formula; space group; system; theory; remark; result
SnSiGe5C; Pm, monoclinic; -; LDA; doubtful: it includes the strain energy of another functional's geometry; formation energy 0.35 eV per atom
BiAuCaSr; F-43m, cubic; -; LDA; without LO-TO splitting; ω_max(Γ) 153 1/cm
GaTiAs; P4/nmm, tetragonal; -; PET-OMat-S (machine-learned potential); -; "second-order elastic constant C44 7.68 GPa; VRH Poisson's ratio 0.384"
PdV5; Cmmm, orthorhombic; -; SevenNet-l3i5 (machine-learned potential); -; atomic volume 13.8 Å3/atom
ScBi2SbS6; P1; +1.2% uniaxial strain along [001]; DD-RSH-CAM; -; theoretical direct gap Eg,dir 2.570 eV
Pd2ReTi3; P4/mmm, tetragonal; in the Ti3ReNi2 lattice; GGA-PBEsol; without LO-TO splitting; ω_max(Γ) 337 1/cm
SnZnCs2Te4; I-42m, tetragonal; -; GGA-PBEsol; doubtful; "orientationally averaged electronic relative permittivity εr,∞ 7.456; directionally averaged long-wavelength refractive index 2.731"
SrH4O2BrCl; Cm, monoclinic; -; r²SCAN; -; formation energy -1.58 eV per atom
CsGeF3; P2_1/m, monoclinic; -; MGGAC; doubtful; mh* (harmonic average over directions) 1.869 m0
Al4Ga2ZnLa; P4/mmm, tetragonal; -; WC; -; DOS near EF (about ±0.2 eV) 0.354 states/eV per atom
barium diselenide (BaSe2); I4/mcm, tetragonal; -; PBEsol0; -; theoretical direct gap Eg,dir 2.973 eV
dicesium zinc tetrachloride (Cs2ZnCl4); I4/mmm, tetragonal; -; PET-OMat-S (machine-learned potential); -; "second-order elastic constant C44 4.04 GPa; VRH Poisson's ratio 0.298; polycrystalline longitudinal elastic wave velocity vl 2.580 km s⁻¹; aggregate shear-wave velocity VS 1.384 km s⁻¹; θD from elastic constants 144.0 K"